Simulation summary

1. otherwise H-covered Si(110), reaction SiH3Cl(g) → SiH2Cl* + H* (dissociative adsorption) at two bonded surface atoms (bare Si and bare Si), 1.25 nm² cell: transition-state theory on HSE06-D3(BJ)//r2SCAN+rVV10 (remark: r2SCAN+rVV10 missed its lab check on barriers) log10 of the rate constant in s⁻¹ from the adsorbed state at 800 °C 11.1, log10 of the rate constant in s⁻¹ from the adsorbed state at 1000 °C 11.3
2. the aqueous oxidation of the Si-H bond of Si(GeH3)F2-H (a cluster model of SiGe) by peracetic acid, 3 further explicit waters, etchant at 1 mol/L, multistep oxidation: LC-ωPBE-D3(BJ)/SMD//B3LYP-D4 (remark: this method missed its lab check) free energy of the pre-reaction complex with respect to the isolated reactants at 25 °C 24.1 kJ mol⁻¹, Gibbs free energy difference ΔG at 25 °C of transition state 1 (Si-O formation accompanied by H transfer) with respect to the sum of the isolated reactants 30.6 kJ mol⁻¹, relative Gibbs energy of the intermediate adduct (25 °C, separated reactants taken as zero) 31.5 kJ mol⁻¹, ΔG‡ of TS2 for H transfer with O–H formation, Si–H cleavage and O–O cleavage at 25 °C, measured from the separated reactants 89.5 kJ mol⁻¹, Gibbs free energy of the product complex relative to the separated reactants at 25 °C -442.1 kJ mol⁻¹